Formula	Symmetry	System	Functional	Surface energy per unit area [J m⁻²]
FeCo2B	Pnma	(121) face	r2SCAN	2.68